DFT results

formula, symmetry, method, remark, alloy formation enthalpy from the I4/mmm parent compounds YC₂ and LaC₂ [meV atom⁻¹]
YLa₃C₈, Immm, TPSS, doubtful: it includes the strain energy of another functional's geometry, 24.05